DFT results

We ran r2SCAN on a dilute V solute in zirconium gallium carbide (Zr4GaC3) (space group P6_3/mmc) and found that its solution energy of V relative to its pure element is -0.10 eV, its E_sol(V) at the solubility limit is 0.53 eV and its change in crystal volume on incorporating a single vanadium impurity is -9.0 Å^3. We ran r2SCAN on a (302) slab of hafnium zirconium nitride (HfZr2N4) (space group Pnma) and found that its surface energy per unit area is 1.57 J/m². We ran r2SCAN+rVV10 on Ca2Ir2O7 (space group Fd-3m) and found that its modulus of elasticity in shear is 89 GPa and its Young's modulus of elasticity is 229 GPa. We ran r2SCAN on a (210) slab of Ba-Mg compound BaMg11 (space group I4_1/amd) and found that its workfunction is 3.45 eV.